First-principles data

formula & case & functional & remark & reaction barrier measured from the adsorbed reactant [eV] \\
\hline
reaction MoH2Cp2* → MoH2(Cp)* + (Cp)* on Mo(321) precovered with 1.8 (Cp) per nm² & 1.67 nm² of surface per periodic cell & rev-vdW-DF2 & this method missed its lab check on clean surfaces' barriers; an adsorbate's ring lies on the surface, and has nearly left its metal; an adsorbed state may be short-lived; it may split as it lands; the barrier may be far too high, as the path may not begin at the reactant's lowest pose & 0.51 \\
reaction HCOOH* → HCO* + OH* on Ru(0001) precovered with 1.3 dmpd per nm² & 1.59 nm² cell, dmpd: 2,4-dimethylpentadienyl & rev-vdW-DF2 & this method missed its lab check on clean surfaces' barriers & 0.22 \\
CH$_{2}$C(O)O(ads) → CHC(O)O(ads) + H(ads) on the Rh(100) surface & - & rev-vdW-DF2 & this method missed its lab check & 0.77 \\
IrH(CO)$_{4}$* → Ir(CO)$_{4}$* + H* on Ir(111) already carrying 7.8 × 10¹⁴ O adatoms/cm² & 1.03 nm² of surface per periodic cell & r²SCAN+rVV10//rev-vdW-DF2 & the same calculation in rev-vdW-DF2 missed its lab check on clean surfaces' barriers; the layer rearranges into a higher form than its reference, and a lower one may exist; an adsorbed state may be short-lived & 0.03 \\